Crystal, Space group, Case, Theory, Energy of substitution [eV]
D019 MoCo3, P63/mmc, "W substituting for Mo, 1 in 6", SevenNet-l3i5 (machine-learned potential), -0.2